DFT results

Task: estimate the GGA-PBEsol result for Li2TlAsSe2S2 [Fmm2].
Answer: aggregate compressional wave velocity VP 3.074 km s⁻¹, isotropic aggregate VS 1.645 km s⁻¹ and elastic Debye temperature θD 193.0 K

Q: What does MACE-MPA-0 (machine-learned potential) give for ScTiIrNi [#216]?
A: The aggregate compressional wave velocity VP is 4.788 km s⁻¹, the isotropic aggregate VS is 1.937 km s⁻¹ and the elastic Debye temperature θD is 261.7 K.

Task: estimate the GGA-PBEsol result for K4Ba4Hg4BiSb3 [#215].
Answer: aggregate compressional wave velocity VP 2.715 km s⁻¹, isotropic aggregate VS 1.570 km s⁻¹ and elastic Debye temperature θD 159.6 K

Task: estimate the GGA-PBEsol result for MnHfSb2 [#164].
Answer: aggregate compressional wave velocity VP 3.836 km s⁻¹, isotropic aggregate VS 2.249 km s⁻¹ and elastic Debye temperature θD 267.4 K

Q: What does r²SCAN give for In2Al3GaAs4Sb2 [#1]?
A: The aggregate compressional wave velocity VP is 4.770 km s⁻¹, the isotropic aggregate VS is 2.714 km s⁻¹ and the elastic Debye temperature θD is 300.9 K.

Q: What does GGA-PBEsol give for Ti5MnIr6 [#10] (remark: not the ground state)?
A: The aggregate compressional wave velocity VP is 5.133 km s⁻¹, the isotropic aggregate VS is 2.638 km s⁻¹ and the elastic Debye temperature θD is 361.8 K.

Task: estimate the HISS result for CsRbK2Pt2Te4 [#5].
Answer: aggregate compressional wave velocity VP 2.562 km s⁻¹, isotropic aggregate VS 1.290 km s⁻¹ and elastic Debye temperature θD 131.6 K

Q: What does r²SCAN give for BaSrCaRuO6 [#216] (remark: not the ground state)?
A: The aggregate compressional wave velocity VP is 5.655 km s⁻¹, the isotropic aggregate VS is 2.590 km s⁻¹ and the elastic Debye temperature θD is 359.3 K.

Q: What does HSE give for LaYSi2 [Amm2]?
A: The aggregate compressional wave velocity VP is 5.569 km s⁻¹, the isotropic aggregate VS is 3.367 km s⁻¹ and the elastic Debye temperature θD is 385.7 K.

Q: What does r²SCAN give for Ti4Mn3Ir [#47] (remark: doubtful)?
A: The aggregate compressional wave velocity VP is 5.544 km s⁻¹, the isotropic aggregate VS is 3.096 km s⁻¹ and the elastic Debye temperature θD is 428.4 K.

Task: estimate the MACE-MPA-0 (machine-learned potential) result for spinel cadmium aluminate.
Answer: aggregate compressional wave velocity VP 7.053 km s⁻¹, isotropic aggregate VS 3.561 km s⁻¹ and elastic Debye temperature θD 537.8 K

Q: What does GGA-PBEsol give for Mg2CdHgSeTe3 [#6]?
A: The aggregate compressional wave velocity VP is 3.284 km s⁻¹, the isotropic aggregate VS is 1.538 km s⁻¹ and the elastic Debye temperature θD is 162.2 K.

Q: What does GGA-PBEsol give for MgCd3Sc6Ag2 [#107]?
A: The aggregate compressional wave velocity VP is 4.675 km s⁻¹, the isotropic aggregate VS is 2.536 km s⁻¹ and the elastic Debye temperature θD is 306.8 K.

Q: What does GGA-PBEsol give for K3Na3As2PH3 [#146]?
A: The aggregate compressional wave velocity VP is 3.668 km s⁻¹, the isotropic aggregate VS is 2.012 km s⁻¹ and the elastic Debye temperature θD is 233.4 K.

Task: estimate the GGA-PBEsol result for CoPt3Ni2 [C2/m].
Answer: aggregate compressional wave velocity VP 4.925 km s⁻¹, isotropic aggregate VS 2.565 km s⁻¹ and elastic Debye temperature θD 364.2 K

Task: estimate the GGA-PBEsol result for Ag3Al2GaS6 [#157].
Answer: aggregate compressional wave velocity VP 5.165 km s⁻¹, isotropic aggregate VS 2.603 km s⁻¹ and elastic Debye temperature θD 330.9 K

Q: What does MACE-MPA-0 (machine-learned potential) give for Ta2Co6B [#225]?
A: The aggregate compressional wave velocity VP is 5.813 km s⁻¹, the isotropic aggregate VS is 3.146 km s⁻¹ and the elastic Debye temperature θD is 464.9 K.

Q: What does r²SCAN give for Fe13Co2Ir [#123]?
A: The aggregate compressional wave velocity VP is 5.896 km s⁻¹, the isotropic aggregate VS is 3.158 km s⁻¹ and the elastic Debye temperature θD is 460.8 K.

Q: What does GGA-PBEsol give for CuNi3V4O14 [P1] (remark: doubtful)?
A: The aggregate compressional wave velocity VP is 5.936 km s⁻¹, the isotropic aggregate VS is 2.828 km s⁻¹ and the elastic Debye temperature θD is 404.0 K.

Q: What does MACE-MPA-0 (machine-learned potential) give for LiTaCoGa [#216]?
A: The aggregate compressional wave velocity VP is 5.439 km s⁻¹, the isotropic aggregate VS is 3.032 km s⁻¹ and the elastic Debye temperature θD is 428.2 K.

Task: estimate the SevenNet-l3i5 (machine-learned potential) result for Sr3AlO [Pm-3m].
Answer: aggregate compressional wave velocity VP 4.302 km s⁻¹, isotropic aggregate VS 2.421 km s⁻¹ and elastic Debye temperature θD 263.7 K

Q: What does GGA-PBEsol give for SbVO4 [#14] (remark: not the ground state)?
A: The aggregate compressional wave velocity VP is 7.534 km s⁻¹, the isotropic aggregate VS is 4.126 km s⁻¹ and the elastic Debye temperature θD is 615.5 K.

Task: estimate the GGA-PBEsol result for Nb3Mo13 [#221].
Answer: aggregate compressional wave velocity VP 6.503 km s⁻¹, isotropic aggregate VS 3.495 km s⁻¹ and elastic Debye temperature θD 464.3 K

Task: estimate the GGA-PBEsol result for La3Mo2WN6 [C2/m] (remark: doubtful: it relaxed to a cell whose proportions differ from the given one's by over 8%).
Answer: aggregate compressional wave velocity VP 6.476 km s⁻¹, isotropic aggregate VS 3.785 km s⁻¹ and elastic Debye temperature θD 518.7 K